{"compound": "Cl2/Si(111):CH3, with each top-layer Si bonded to a single CH3", "system": "coverage 0.87 per nm², intact", "method": "r²SCAN+rVV10", "remark": "not checked against measurements; the gap nearly closes, so it's sensitive to the cell and method", "adsorbate binding energy E_b (more negative = stronger binding) [eV]": -0.20}